Computed values

PET-OMat-S (machine-learned potential) predicts that CoPd₃Ge₂Si₂ (Pm) has a cell volume per atom of 15 Å³ per atom.
DFT (PBEsol) predicts that CaPbZr₂O₆ (Amm2) has a bulk elastic modulus of 122 GPa.